Simulation summary

According to PET-OMAD-S (machine-learned potential), scandium-site indium (next to 3 C) in C$_3$OSc$_8$ [R$\bar{3}$m] (1 out of 16) has a substitution energy E$_{sub}$ of 1.25 eV.
According to hybrid DFT (HSE06), aluminum-site germanium (site 1 of 5) in Al$_5$Ru$_8$Ti$_3$ [I4mm] (1 out of 10) has a substitution energy E$_{sub}$ of -0.04 eV.